DFT results

anatase hafnia, +1% isotropic strain within the (001) plane by vdW-DF -> directional harmonic mean hole mass ⟨1/mh*⟩⁻¹ 1.808 mₑ, strain energy per atom 2.607 meV per atom, mean in-plane normal stress in the tension-positive convention 2.814 GPa
rhombohedral Sn₂Si₃CGe₄ in R3m, No. 160 by GFN1-xTB (tight binding) -> lowest optical phonon frequency at Γ (imaginary shown as negative) 15.62 cm^-1
orthorhombic GaLuPAs in Pmm2, No. 25, +1.6% isotropic strain within the (010) plane by PET-OMat-S (machine-learned potential) (remark: without LO-TO splitting) -> top zone-centre optical mode 293 cm^-1
21R-silicon carbide, +4.5% strain along [11̄00], no Poisson relaxation by GFN1-xTB (tight binding) -> electron effective mass 0.58 mₑ [experiment: unstrained SiC (α, P63mc): electron mass 0.6 m_e (averaged effective mass)]